First-principles data

Sn-doped polar orthorhombic HfO<sub>2</sub> (Pca2₁) with Sn on 25% of cation sites, cell and ions relaxed to zero stress, single Hf<sub>24</sub>Sn<sub>8</sub>O<sub>64</sub> SQS cell by DFT-LDA (remark: not checked against measurements) -> a-axis length 5.202 Å, unit-cell parameter b 4.975 Å, lattice constant c 5.014 Å
NiH(tmeda)Cl adsorbed on Al/Ni-terminated NiAl(110), tmeda: tetramethylethylenediamine by RPBE//rev-vdW-DF2 (remark: the same calculation in rev-vdW-DF2 missed its lab check) -> E<sub>form</sub> (ref. Ni(s), CH<sub>4</sub>(g), NH<sub>3</sub>(g), HCl(g), H<sub>2</sub>(g)) 6.36 eV
wurtzite zinc oxide, Au<sub>Zn</sub> center, charge +2, spin 1/2, about Cs symmetry, nucleus: O with 1 Au at 2.03 Å and 3 Zn at 2.04 to 2.10 Å, 3.13 Å from the atom with the most spin by HSE06 hybrid DFT -> isotropic ¹⁷O hyperfine constant A<sub>iso</sub> -2.31 MHz, b(¹⁷O) in A∥ = a + 2b -3.47 MHz, e²qQ/h for ¹⁷O -7.49 MHz, asymmetry of the EFG tensor 0.03, Voronoi atomic spin population ρ 0.011 electrons, p contribution to the site's PAW-sphere spin magnetisation 0.011 electrons
monoclinic hafnium oxide, Os<sub>Hf</sub> center, N↑ − N↓ equivalent to 2 μB at q = +2 and 3 μB at q = +1 by HSE06 hybrid DFT (remark: a lower electronic state was found; the carrier changes its orbital on the way; such barriers missed their lab check, and real ones can be far lower) -> E<sub>b</sub> (Marcus), electron capture, q = +2 1.32 eV
Cu (111), bare, RuO4 adsorbed on a full inhibitor layer of hexafluoroacetylacetone (enol) (bound by Hhfac → C5HO2F6* + ½ H2; 2.7 per nm²), less one molecule per cell,, supercell area of 1.48 nm² by r2SCAN+rVV10 -> shortest distance from the molecule's O to the surface's Cu 1.96 Å, Ru height of the precursor above the pristine layer's top heavy atom -2.5 Å, Q<sub>Bader</sub>(adsorbate) -1.93 e
the gas-phase reaction ZrCl4(thf) → ZrCl4 + THF, thf: tetrahydrofuran by ωB97M-V//PBE0-D3(BJ) (remark: not checked against measurements) -> DH_298 (bond dissociation enthalpy) 92.3 kJ/mol, Gibbs free energy change of the reaction at 298 K and 1 bar 45 kJ/mol, Gibbs free energy change of the reaction at 500 K and 1 bar 12 kJ/mol, Gibbs free energy change of the reaction at 700 K and 1 bar -20 kJ/mol
wurtzite GaN with Gd on 33.3% of the cation sites, (0001) film at -3% biaxial strain, one quasi-random Ga32Gd16N48 cell by r2SCAN meta-GGA (remark: not checked against measurements) -> basal-plane static dielectric constant at fixed strain 12.11, c-axis static dielectric constant, strain-clamped 13.72
OH-covered wurtzite CoO(0001) (5.7 bridging OH/nm²) as a model for the native oxide on Co, tricarbonyl(trimethylenemethane)ruthenium adsorbed on a full inhibitor layer of acetylacetone (enol) (bound by Hacac + OH* → C5H7O2* + H2O; 2.8 per nm²), less one molecule per cell,, supercell area of 1.40 nm² by transition-state theory on HSE06-D3(BJ)//r2SCAN+rVV10 (remark: not checked against measurements; with estimated vibrations) -> Arrhenius activation energy E<sub>a</sub>,des for desorption of the intact molecule, T = 250 °C 0.54 eV, log10 of the rate coefficient for molecular desorption in s⁻¹ at 150 °C 11.1, log10 of the rate coefficient for molecular desorption in s⁻¹ at 250 °C 12.3
B-doped Σ11(332)[1-10] symmetric tilt grain boundary in bcc Mo, areal solute density 1.07 atoms/nm² by DFT (PBEsol) (remark: the same calculation in r2SCAN missed its lab check) -> energy change on moving the solute from its most stable bulk Mo site to the most stable segregation site (negative if bound) -2.30 eV
bixbyite indium oxide, O<sub>i</sub> center, charge -1, spin 1/2, about C1 symmetry, nucleus: In with 7 O at 2.15 to 2.42 Å, 2.15 Å from the atom with the most spin by r2SCAN on HSE06 geometries (remark: this charge is never the stable one; the isotropic part lacks core polarization) -> ¹¹⁵In isotropic hyperfine constant -119 MHz, ¹¹⁵In dipolar hyperfine coupling T (A∥ = A<sub>iso</sub> + 2T) -3.62 MHz
SiBr<sub>3</sub>Cl_ads → SiBr<sub>3</sub>_ads + Cl_ads on silicon-terminated Mo<sub>3</sub>Si(110) by optB88-vdW//rev-vdW-DF2 (remark: the same calculation in rev-vdW-DF2 missed its lab check; DFT didn't follow the whole path) -> intrinsic activation energy of the surface step, from the adsorbed reactant 0.21 eV, apparent activation energy relative to the gas-phase reactant -0.50 eV
bare TiN(100), C atom (bonded to 3 H and C) of intact adsorbed Pt(MeCp)Me3, coverage 0.86 per nm² by r2SCAN ΔSCF on r2SCAN+rVV10 geometries (remark: not checked against measurements; partly dissociated, with a bond stretched by over 18%) -> core-level C 1s binding-energy shift (relative to C bonded to 3 H and C in gaseous Pt(MeCp)Me3, after adding the adsorbate-free surface's work function) -2.30 eV, initial-state part of the C 1s shift (relative to C bonded to 3 H and C in gaseous Pt(MeCp)Me3, after adding the adsorbate-free surface's work function) -0.34 eV, final-state (screening) part of the C 1s shift (relative to C bonded to 3 H and C in gaseous Pt(MeCp)Me3, after adding the adsorbate-free surface's work function) -1.96 eV